compound, space group, case, theory, result, lab value
C2 Sc5, "R-3m, rhombohedral", -, r²SCAN, density 3.14 g/cm^3; energy above the lowest-energy combination of other phases 2 meV atom⁻¹; cohesive energy 5.55 eV atom⁻¹; total density of states (TDOS) at E_F 0.50 per eV per atom, -
Bi1 O5 Y2, "P21/c, monoclinic", -, r²SCAN+rVV10, density 6.70 g/cm^3; energy above the lowest-energy combination of other phases 17 meV atom⁻¹; cohesive energy 6.10 eV atom⁻¹, -
TaMoMn4, P63mc, no spin, r²SCAN, density 11.01 g/cm^3; cohesive energy 4.25 eV atom⁻¹; total density of states (TDOS) at E_F 1.391 per eV per atom, -
Fe21 O40 Ti9, "P1, triclinic", -, r²SCAN+U, density 4.77 g/cm^3; energy above the lowest-energy combination of other phases 10 meV atom⁻¹, -
Fe1 Ga2 N3, "Cmc21, orthorhombic", -, r²SCAN, density 5.74 g/cm^3; energy above the lowest-energy combination of other phases 71 meV atom⁻¹; cohesive energy 4.53 eV atom⁻¹, -
Cl3 Fe1 O1 Zn1, "P21, monoclinic", -, r²SCAN+U+rVV10, density 2.95 g/cm^3; energy above the lowest-energy combination of other phases 82 meV atom⁻¹, -
Ca1 Mo1 Sr1 Te4, "Pbam, orthorhombic", -, r²SCAN, density 5.35 g/cm^3; energy above the lowest-energy combination of other phases 252 meV atom⁻¹; cohesive energy 3.67 eV atom⁻¹; total density of states (TDOS) at E_F 0.56 per eV per atom, -
Te1 Tm2, "P63/mmc, hexagonal", -, GGA-PBEsol, density 8.94 g/cm^3; energy above the lowest-energy combination of other phases 130 meV atom⁻¹; total density of states (TDOS) at E_F 0.86 per eV per atom, -
Mn1 Si2 Ta3 V6, "P3m1, trigonal", -, r²SCAN, density 9.25 g/cm^3; energy above the lowest-energy combination of other phases 144 meV atom⁻¹; cohesive energy 5.65 eV atom⁻¹; total density of states (TDOS) at E_F 0.93 per eV per atom, -
Au2 Hf1 O5, "P1, triclinic", -, r²SCAN, density 10.17 g/cm^3; energy above the lowest-energy combination of other phases 66 meV atom⁻¹; cohesive energy 4.88 eV atom⁻¹, -
Si2Sb2Te, P-6m2, -, r²SCAN+rVV10, density 5.38 g/cm^3; energy above the lowest-energy combination of other phases 270 meV atom⁻¹; cohesive energy 3.32 eV atom⁻¹; total density of states (TDOS) at E_F 0.33 per eV per atom, -
K2 Mg1 Sn1, "P63/mmc, hexagonal", -, r²SCAN, density 2.52 g/cm^3; energy above the lowest-energy combination of other phases 12 meV atom⁻¹; cohesive energy 1.90 eV atom⁻¹, -
Al2 As4 W1, "P63/mmc, hexagonal", -, r²SCAN+rVV10, density 6.00 g/cm^3; energy above the lowest-energy combination of other phases 259 meV atom⁻¹; cohesive energy 4.15 eV atom⁻¹; total density of states (TDOS) at E_F 0.03 per eV per atom, -
Cl2 F4 K2 Re1, "Pnma, orthorhombic", -, r²SCAN, density 3.51 g/cm^3; energy above the lowest-energy combination of other phases 35 meV atom⁻¹; cohesive energy 4.05 eV atom⁻¹, -
B7 Br3 Cl3 Co1 Mn1 Mo4 N7 Ni1 S7 Se1, "P3, trigonal", -, r²SCAN+rVV10, density 4.00 g/cm^3; energy above the lowest-energy combination of other phases 21 meV atom⁻¹; cohesive energy 5.37 eV atom⁻¹, -
ordered LaSb0.8P0.2, "R-3m, rhombohedral", -, r²SCAN+rVV10, density 6.05 g/cm^3; energy above the lowest-energy combination of other phases 20 meV atom⁻¹; cohesive energy 5.15 eV atom⁻¹; total density of states (TDOS) at E_F 0.07 per eV per atom, -
Li1 O3 Tc1, "R3c, rhombohedral", -, r²SCAN, density 5.16 g/cm^3; energy above the lowest-energy combination of other phases 49 meV atom⁻¹; cohesive energy 5.08 eV atom⁻¹; total density of states (TDOS) at E_F 0.32 per eV per atom, -
As4 Bi1 Cd4 K1, "P2/m, monoclinic", -, r²SCAN+rVV10, density 6.54 g/cm^3; cohesive energy 2.34 eV atom⁻¹; total density of states (TDOS) at E_F 0.005 per eV per atom, -
Co4 Ge1 Mn3, "P4/mmm, tetragonal", -, r²SCAN, density 8.55 g/cm^3; energy above the lowest-energy combination of other phases 36 meV atom⁻¹; cohesive energy 4.25 eV atom⁻¹; total density of states (TDOS) at E_F 0.51 per eV per atom, -
orthorhombic perovskite strontium molybdenum trioxide, "Imma, orthorhombic", -, r²SCAN, density 6.09 g/cm^3; energy above the lowest-energy combination of other phases -8 meV atom⁻¹; cohesive energy 5.83 eV atom⁻¹, "SrMoO3 (perovskite, Pm-3m): density 6.12 g/cm³ (from unit-cell volume)"
C3 Se1 Y2, "C2/m, monoclinic", -, r²SCAN, density 4.47 g/cm^3; cohesive energy 6.46 eV atom⁻¹, -
Ga2C, R-3m, -, r²SCAN, density 6.09 g/cm^3; energy above the lowest-energy combination of other phases 472 meV atom⁻¹; cohesive energy 3.96 eV atom⁻¹; total density of states (TDOS) at E_F 0.12 per eV per atom, -
Sc2W4C3, C2/m, no spin, r²SCAN, density 11.94 g/cm^3; cohesive energy 7.37 eV atom⁻¹; total density of states (TDOS) at E_F 0.206 per eV per atom, -
SrLaCrRuO6, P21, -, r²SCAN, density 6.64 g/cm^3; energy above the lowest-energy combination of other phases 7 meV atom⁻¹; cohesive energy 5.87 eV atom⁻¹, -
Be1 Mg1 S2, "Pnma, orthorhombic", -, r²SCAN+rVV10, density 2.38 g/cm^3; energy above the lowest-energy combination of other phases 128 meV atom⁻¹; cohesive energy 4.30 eV atom⁻¹, -
Ca1 In8 Na10 S20 Ti1, "P2/m, monoclinic", -, HSE, density 3.70 g/cm^3, -
K2 Nb3 O11 Ta1, "P1, triclinic", -, r²SCAN, density 5.53 g/cm^3; energy above the lowest-energy combination of other phases 29 meV atom⁻¹; cohesive energy 6.39 eV atom⁻¹, -
In2 Si1 Te5, "Cmc21, orthorhombic", -, r²SCAN+rVV10, density 5.38 g/cm^3; energy above the lowest-energy combination of other phases 46 meV atom⁻¹; cohesive energy 3.10 eV atom⁻¹, -
B1 Mo4, "Cmcm, orthorhombic", -, r²SCAN, density 9.52 g/cm^3; energy above the lowest-energy combination of other phases 120 meV atom⁻¹; cohesive energy 5.83 eV atom⁻¹; total density of states (TDOS) at E_F 0.57 per eV per atom, -
TiMo3B8, R3m, -, r²SCAN, density 6.59 g/cm^3; energy above the lowest-energy combination of other phases 42 meV atom⁻¹; cohesive energy 6.50 eV atom⁻¹; total density of states (TDOS) at E_F 0.33 per eV per atom, -
Cr1 Ga1 Ge1 S5, "P1, triclinic", -, r²SCAN+rVV10, density 3.56 g/cm^3; energy above the lowest-energy combination of other phases 29 meV atom⁻¹; cohesive energy 3.99 eV atom⁻¹, -
O6 V1 W2, "P42/mnm, tetragonal", -, r²SCAN+U, density 8.52 g/cm^3; energy above the lowest-energy combination of other phases 8 meV atom⁻¹; total density of states (TDOS) at E_F 0.18 per eV per atom, -